Calculated properties

When a substitutional sulfur impurity at the selenium site (site 1 of 8) in triclinic TlSbSe<sub>2</sub> (P1, No. 1) (1 out of 16) is calculated with r2SCAN, the substitution energy is -0.06 eV. We ran PBEsol on a substitutional sodium impurity at the calcium site (site 2 of 3) in orthorhombic Ca<sub>5</sub>AuSi<sub>2</sub> (Fmmm, No. 69) (1 out of 20) and found that its substitution energy is 0.99 eV. We ran PET-OMAD-S (machine-learned potential) on I substituting for S (site 3 of 3) in MgCd3S3Se (Pm) (1 in 12) and found that its substitution energy is 0.82 eV. We ran PBEsol on Fe substituting for Ni in V2NiSi2 (C2/m) (1 in 6) and found that its substitution energy is 0.57 eV. We ran HSE06 on a substitutional nitrogen impurity at the carbon site in rhombohedral Ni<sub>3</sub>InC (R-3m, No. 166) (1 out of 7) (remark: doubtful: it includes the strain energy of another functional's geometry) and found that its substitution energy is -0.52 eV. We ran AM05 on Hf substituting for Sc in rock-salt ScS (Fm-3m) (1 in 16) (remark: doubtful: it includes the strain energy of another functional's geometry) and found that its substitution energy is 1.33 eV. We ran HSE06+D3(BJ) on a substitutional copper impurity at the zinc site in orthorhombic Mg<sub>2</sub>SnZnO<sub>4</sub> (Pmm2, No. 25) (1 out of 4) (remark: doubtful: it includes the strain energy of another functional's geometry) and found that its substitution energy is 1.95 eV. We ran r2SCAN+rVV10 on Ge substituting for Sb (site 3 of 3) in Sb2Se (P-3m1) (1 in 24) (remark: doubtful: it includes the strain energy of another functional's geometry) and found that its substitution energy is 0.43 eV. We ran LDA on Sb substituting for W (site 3 of 3) in W3MoS2Te6 (Pmm2) (1 in 6) (remark: doubtful: it includes the strain energy of another functional's geometry) and found that its substitution energy is 2.73 eV. When S substituting for I in AuI (Cmcm) (1 in 16) is calculated with optB88-vdW (remark: doubtful: it includes the strain energy of another functional's geometry), the substitution energy is 0.98 eV. We ran r2SCAN+D3(BJ) on a substitutional carbon impurity at the nitrogen site (next to 2 Ti and 4 Zr) in monoclinic HfZr<sub>4</sub>TiN<sub>6</sub> (Pm, No. 6) (1 out of 12) and found that its substitution energy is 1.53 eV. When Hf substituting for Zr (18-fold site) in Zr2Ru12Si7 (P-6) (1 in 4) is calculated with PBEsol, the substitution energy is 0.29 eV. We ran HSE06 on a substitutional sulfur impurity at the nitrogen site in orthorhombic Zr<sub>4</sub>RuN<sub>2</sub> (Cmcm, No. 63) (1 out of 8) and found that its substitution energy is 0.78 eV. We ran PBEsol on a substitutional niobium impurity at the molybdenum site in trigonal molybdenum phosphide (P3m1, No. 156) (1 out of 18) and found that its substitution energy is -0.56 eV. When a substitutional silver impurity at the platinum site in hexagonal LaPtCu<sub>4</sub> (P-6m2, No. 187) (1 out of 6) is calculated with HSE06, the substitution energy is 1.71 eV. We ran PBEsol on a substitutional calcium impurity at the strontium site in rhombohedral Ba<sub>3</sub>SrPt (R-3m, No. 166) (1 out of 7) and found that its substitution energy is 0.09 eV. When a substitutional chlorine impurity at the sulfur site in monoclinic CdHg<sub>2</sub>SSe<sub>2</sub> (Cm, No. 8) (1 out of 6) is calculated with HSE06, the substitution energy is 0.04 eV. When Mo substituting for Ta in TaRuPt2 (P4/mmm) (1 in 8) is calculated with r2SCAN+rVV10+SOC, the substitution energy is 2.04 eV. We ran MACE-MPA-0 (machine-learned potential) on Sc substituting for Ti in TiMoGe4 (C2/m) (1 in 6) and found that its substitution energy is -0.12 eV. When Cd substituting for Ga in ScRu2Ga2 (P4/mbm) (1 in 12) is calculated with HSE06, the substitution energy is 1.46 eV. We ran MACE-MPA-0 (machine-learned potential) on a substitutional nitrogen impurity at the sulfur site (site 2 of 2) in orthorhombic selenium monosulfide (P2<sub>1</sub>2<sub>1</sub>2<sub>1</sub>, No. 19) (1 out of 16) (remark: doubtful: it includes the strain energy of another functional's geometry) and found that its substitution energy is 2.00 eV. When a substitutional scandium impurity at the calcium site (9-fold site) in trigonal Ca<sub>3</sub>Mg<sub>2</sub>Cu<sub>2</sub>As<sub>4</sub> (P-3m1, No. 164) (1 out of 9) is calculated with LDA (remark: doubtful: it includes the strain energy of another functional's geometry), the substitution energy is 1.00 eV. We ran PBEsol on a substitutional germanium impurity at the cobalt site in tetragonal Co<sub>2</sub>HfSi<sub>2</sub> (I4/mmm, No. 139) (1 out of 10) and found that its substitution energy is 2.51 eV. We ran HSE06 on a substitutional scandium impurity at the tantalum site (site 1 of 3) in trigonal ordered Ta<sub>0.75</sub>Nb<sub>1.25</sub>C (P3m1, No. 156) (1 out of 12) (remark: doubtful: it includes the strain energy of another functional's geometry) and found that its substitution energy is 0.72 eV.